## Ba2Mg3Si4 (P-1, #2), Ba-site Sr (14-fold site), sublattice concentration 1/8
r²SCAN results
density of states within about 0.4 eV of the Fermi level: 0.254 states/eV per atom

## LaP2Y (R-3m, #166)
HSE results
density of states within about 0.4 eV of the Fermi level: 0.051 states/eV per atom